First-principles data

- AgLaCa₂Se₄ in P2/m: HSE06 + SOC 900 K intrinsic carrier concentration 3.2e+15 cm^-3
- BiIrAs in P2₁/c: HSE06 + SOC 300 K intrinsic carrier concentration 2e+16 cm^-3, 600 K intrinsic carrier concentration 1.6e+18 cm^-3, 900 K intrinsic carrier concentration 1e+19 cm^-3
- AgLa₃O₆ in P2/m: r²SCAN + SOC (remark: The undoped crystal's own electrons and holes change the coefficient by 10 μV/K or more up to 10¹⁸ per cm³ at 900 K, and the second set's often at heavier doping and lower temperature too. Those values hang on the gap, and on giving electrons and holes the same relaxation time. r2SCAN usually makes a gap too narrow. HSE06 gives these bands a gap of 2.47 eV) 900 K intrinsic carrier concentration 9e+16 cm^-3
- thorium diarsenide in Pnma: HSE06 + SOC 300 K intrinsic carrier concentration 9e+19 cm^-3, 600 K intrinsic carrier concentration 1.1e+20 cm^-3, 900 K intrinsic carrier concentration 1.5e+20 cm^-3
- PbCuEr in P6₃mc: r²SCAN + SOC (remark: The undoped crystal's own electrons and holes change the coefficient by 10 μV/K or more up to 10²⁰ per cm³ at 300 K, up to 10²¹ at 600 K and up to 10²¹ at 900 K, and the second set's often at heavier doping and lower temperature too. Those values, of which some even have their sign reversed, hang on the overlap, and on giving electrons and holes the same relaxation time. r2SCAN can close a real gap. In the DFT code and without spin-orbit coupling, HSE06 gives these bands no gap) 300 K intrinsic carrier concentration 4.6e+20 cm^-3, 600 K intrinsic carrier concentration 4.8e+20 cm^-3, 900 K intrinsic carrier concentration 5.4e+20 cm^-3
- CuAsS2 in Pnma: HSE06 + SOC 600 K intrinsic carrier concentration 3.3e+15 cm^-3, 900 K intrinsic carrier concentration 2.5e+17 cm^-3
- Ga₂SrTe₄ in I422: HSE06 + SOC 600 K intrinsic carrier concentration 1.8e+16 cm^-3, 900 K intrinsic carrier concentration 3.7e+17 cm^-3
- BiInNi₂Zr₂ in I4̄2d: HSE06 + SOC 300 K intrinsic carrier concentration 3.1e+15 cm^-3, 600 K intrinsic carrier concentration 1.2e+18 cm^-3, 900 K intrinsic carrier concentration 1.2e+19 cm^-3
- Ba3Sr3Sb2N2 in P63/mmc: HSE06 + SOC 600 K intrinsic carrier concentration 1.6e+14 cm^-3, 900 K intrinsic carrier concentration 2.2e+16 cm^-3
- WZnN₂ in P6₃/mmc: r²SCAN + SOC (remark: The undoped crystal's own electrons and holes change the coefficient by 10 μV/K or more up to 10¹⁸ per cm³ at 600 K and up to 10¹⁹ at 900 K, and the second set's often at heavier doping and lower temperature too. Those values, of which some even have their sign reversed, hang on the gap, and on giving electrons and holes the same relaxation time. r2SCAN usually makes a gap too narrow. HSE06 gives these bands a gap of 0.95 eV) 300 K intrinsic carrier concentration 2.1e+15 cm^-3, 600 K intrinsic carrier concentration 6.9e+17 cm^-3, 900 K intrinsic carrier concentration 6.2e+18 cm^-3
- Ag₂BaSiSe₄ in I222: r²SCAN + SOC (remark: The undoped crystal's own electrons and holes change the coefficient by 10 μV/K or more up to 10¹⁸ per cm³ at 900 K, and the second set's often at heavier doping and lower temperature too. Those values hang on the gap, and on giving electrons and holes the same relaxation time. r2SCAN usually makes a gap too narrow. HSE06 gives these bands a gap of 1.23 eV) 600 K intrinsic carrier concentration 8.1e+15 cm^-3, 900 K intrinsic carrier concentration 1.9e+17 cm^-3
- lead uranate in Pbcm: r²SCAN + SOC 900 K intrinsic carrier concentration 1.1e+17 cm^-3